Calculated properties

According to rVV10, a neutral Ne interstitial in K2HSBr (P21/m) (40-atom cell, from the pure elements) (remark: doubtful: it includes the strain energy of another functional's geometry) has a defect formation energy of 0.3 eV. According to HSE06, a Pb_V center in tetragonal VN (I4_1md) (substituted fraction x = 1/18) (remark: doubtful: a hybrid seldom loses a moment, so this one has probably kept a false state from its start) has a theoretical widest gap near the Fermi level of 0.358 eV, a theoretical gap between filled and empty levels of 0.000 eV, a net spin moment of the cell of 0.000 μB and a largest spin moment on one atom of 0.002 μB. When undoped VN (NaCl type, Fm-3m) is measured, the band gap is 0 eV (a metal, no gap). At the r2SCAN+SOC level, a V_Ta^{×} center (next to 8 Ta) in triclinic Ta10Nb3 (P-1) (26-atom simulation cell) shows a density of states within about 0.4 eV of the Fermi level of 1.207 states/eV per atom. According to HSE12s, Ag2Au6Sn (Imm2) has a theoretical band gap of 0.0 eV. According to HISS, the (010) surface of Pb5S2SeTe2 (C2/m) (6.5 Å film) has an electron affinity of 4.1 eV. At the HSE06 level, the (100) surface of CaRhSi (P4/nmm) (10.2 Å film) shows a theoretical band gap of 0.0 eV. At the r²SCAN level, a Mo_V center (8-fold site) in tetragonal V5W4 (I4/mmm) (substituted fraction x = 1/15) shows a lattice constant a of 9.205 Å, a lattice constant c of 3.079 Å, a mean distance from the doped site to its 8 nearest neighbours of 2.672 Å and a change in volume per atom of 0.724 %. At the GGA-PBEsol level, Bi substituting for S (5-fold site) in BaLaAgS3 (Cmcm) (1 in 18) shows a net spin moment of the cell of 1 μB and a largest spin moment on one atom of 0.275 μB. At the HSE06 level, the (010) face of monoclinic Bi4SeTe5 (C2/m) (6.5-Å-thick slab) shows a theoretical band gap of 0.0 eV. At the WC level, monoclinic Ga3AlSeTe5 (Cm) shows a hole mass (harmonic mean over directions) of 0.651 m_e. According to LDA, a neutral Al vacancy in Pt5AlSn (P4/mmm) (28-atom cell) has a density of states within about 0.4 eV of the Fermi level of 0.712 states/eV per atom. At the HSE06 level, a neutral Rh vacancy in RuRh4 (C2/m) (30-atom cell) shows a density of states within about 0.4 eV of the Fermi level of 0.913 states/eV per atom.